With PET-MAD-S 1.6 (machine-learned potential), we obtain for a neutral Si-on-Cu antisite defect (Si_Cu) (site 2 of 3) in Sr2NiCu3Si2 (P3m1) (32-atom host supercell, chemical potentials taken from the elemental phases) a formation energy of -0.60 eV.
Calculations on a neutral Ge-on-Sn antisite defect (Ge_Sn) (site 1 of 2) in Ge2Si5C5Sn2 (R3m) (42-atom host supercell, chemical potentials taken from the elemental phases) with SevenNet-l3i5 (machine-learned potential) yield a formation energy of -1.09 eV.
With r²SCAN, we obtain for a neutral Mo vacancy (site 1 of 3) in Mo7RuN8 (P3m1) (32-atom cell, from the pure elements) a formation energy of 0.95 eV.
Calculations on the neutral Te vacancy (V_Te) (site 3 of 5) in W3MoS3Te5 (P1) (24-atom host supercell, chemical potentials taken from the elemental phases) with HSE06 (remark: doubtful: it includes the strain energy of another functional's geometry) yield a formation energy of 2.60 eV.